- trigonal AgTlSnF<sub>6</sub> (space group P312, trigonal): SevenNet-l3i5 (machine-learned potential) C<sub>44</sub> 8.33 GPa, polycrystalline Poisson's ratio ν (Hill average) 0.365, speed of sound (longitudinal, polycrystalline) 2.478 km s⁻¹, S-wave velocity of the polycrystalline material 1.141 km s⁻¹, Debye temperature from elastic constants 140.1 K
- tetragonal ordered Sn<sub>0.25</sub>Ge<sub>0.5</sub>Si<sub>0.25</sub>O<sub>2</sub> (space group P-4, tetragonal): rVV10 calculated minimum direct energy gap 3.221 eV
- Al4SiO8 (space group C2/m): r²SCAN low-frequency dielectric constant 8.4
- rhombohedral La<sub>2</sub>RuCu<sub>3</sub> (space group R-3m, rhombohedral): r²SCAN electrical resistivity at 300 K 104.4 micro-ohm cm